First-principles data

CuSbBr<sub>4</sub> (P2/m, no. 10) | PBEsol+D3 | atomic volume 26.5 Å3/atom
SnO<sub>2</sub>, sheet | rev-vdW-DF2 (remark: without LO-TO splitting) | highest Γ-point phonon frequency 518 cm⁻¹
wurtzite BP | GLLB-SC | calculated band gap 1.66 eV [measured: BP (adamantine, F-43m): band gap = 2.0 eV (300 K)]
ScInAlN3 (P3m1), -0.75% biaxial strain in the (10-10) plane | DFT (PBE) (remark: doubtful) | electron effective mass m* 0.53 m₀
InGaAl2O6 (R3) | HSE06 hybrid DFT | calculated band gap 4.66 eV
TaVO<sub>5</sub> (I4mm, no. 107), same cell size and shape as TaNbO<sub>5</sub> | PW91 (remark: doubtful: the gap is so narrow that the bands may be crossed or inverted) | calculated lowest direct bandgap 0.059 eV
HfTi<sub>3</sub>C<sub>2</sub>N<sub>2</sub> (Pmm2, no. 25), -1.5% uniaxial deformation along [010] | DFT (PBEsol) | atomic volume 10.1 Å3/atom
27R-SiC, -0.8% uniaxial deformation along [11-20] | DFT (PBEsol) | electron effective mass m* 0.39 m₀ [measured: unstrained SiC (alpha, wurtzite, P63mc): electron mass = 0.6 m_e (300 K)]
WMo<sub>2</sub>N<sub>3</sub> (P-6m2, no. 187) | MACE-MPA-0 (machine-learned potential) | bulk elastic modulus 438 GPa
HfVSe<sub>4</sub> (P-3m1, no. 164), (0001) biaxial strain, ε = +2% | PBE+D3(BJ) | lattice strain perpendicular to the (0001) planes -1.216 %
CuSe (P4/nmm, no. 129) | PBE+D3(BJ)+SOC | mean density of states in a window of roughly ±0.2 eV centred on E<sub>F</sub> 0.681 states/eV per atom | Fermi-surface average of v<sub>F</sub> 4.628 10⁵ m/s
SnSiO<sub>4</sub> (P6<sub>3</sub>mc, no. 186) | SevenNet-l3i5 (machine-learned potential) | min. optical phonon freq. at Γ (imag. as negative) -118.4 cm⁻¹
PbCdSe<sub>2</sub> (P-6m2, no. 187) | rVV10 (remark: doubtful) | mean density of states in a window of roughly ±0.2 eV centred on E<sub>F</sub> 0.357 states/eV per atom
InAlSb<sub>2</sub> (R3m, no. 160), same cell size and shape as InGaSb<sub>2</sub> | DFT (PBE) | Voigt–Reuss–Hill shear modulus 23.55 GPa | modulus of elasticity (Hill average) 59.41 GPa | elastic stiffness constant C<sub>11</sub> 76.65 GPa | elastic stiffness constant C<sub>12</sub> 26.00 GPa | elastic stiffness constant C<sub>13</sub> 21.45 GPa
InGaPAs (R3m, no. 160), (0001) biaxial strain, ε = -1% | DFT (PBEsol) | lattice strain perpendicular to the (0001) planes 0.548 %
wurtzite GaP (P63mc), +1.5% biaxial strain in the (0001) plane, other dimensions held | r2SCAN meta-GGA | static dielectric constant ε<sub>0</sub> 11.4 [measured: unstrained GaP (cubic, F-43m): static permittivity = 11.1]
ScZnTlC2 (P-4m2), at 15 GPa | DFT-LDA | atomic volume 13.9 Å3/atom
PdNiSi2 (Pmn21), on the lattice of PdNiGe2 | DFT (PBEsol) | nearest-neighbor distance averaged over all atoms 2.392 Å | average distance from the Si site to its 8 nearest neighbors 2.576 Å
Se5Te (C2), +1.5% biaxial strain in the (010) plane | PBE+D3(BJ) | strain energy 2.454 meV atom⁻¹ | mean biaxial stress (tension positive) 1.047 GPa
PbSnO<sub>3</sub> (Amm2, no. 38), (010) biaxial strain, ε = +2.25% | DFT (PBE) | min. optical phonon freq. at Γ (imag. as negative) -69.64 cm⁻¹
Ba<sub>2</sub>Ag<sub>2</sub>PBi (P-6m2, no. 187), (11-20) biaxial strain, ε = -1.5% | DFT (PBEsol) (remark: doubtful) | mean density of states in a window of roughly ±0.2 eV centred on E<sub>F</sub> 0.075 states/eV per atom
La<sub>2</sub>PbS<sub>4</sub> (I-42d, no. 122), (110) biaxial strain, ε = -2.4% | PET-OMAD-S (machine-learned potential) | strain energy 8.024 meV atom⁻¹ | mean biaxial stress (tension positive) -2.244 GPa
AgCuNiSn (R3m), at 10 GPa | r2SCAN meta-GGA | unit-cell edge length a 4.281 Å | c-axis lattice parameter 21.39 Å | ρ 10.23 g cm⁻³ | nearest-neighbor distance averaged over all atoms 2.525 Å | shortest Sn–neighbor distance in the first coordination shell 2.469 Å | maximum first-shell bond length around tin 3.121 Å
InCu2AuSn2 (I4mm) | LAK (remark: doubtful: it includes the strain energy of another functional's geometry) | formation enthalpy 0.13 eV atom⁻¹